The etch step (*O)3SiF + HF(g) + HF(g) → (*O)2SiF2 + *OH + HF(g) (HF breaking the Si-O back bond, with a second HF as the proton's relay) on a-SiO$_{2}$ (1.4 free OH nm⁻²) (Si site with initial bond lengths Si-F 1.58 Å and Si-O 1.63, 1.63, 1.65 Å, breaking the 1.65 Å bond, 1.45 nm² cell) was studied in rev-vdW-DF2//r2SCAN+rVV10 (remark: r2SCAN+rVV10 missed its lab check on barriers; a lower path may exist; one patch of a glass that a learned potential made; one site of one small amorphous model; other bonds change too; the surface is metastable, as it has a lower form), where its relative TS energy (separated reactants = 0) equals 0.23 eV and its E$_{a}$,rev (from adsorbed products) equals 2.46 eV.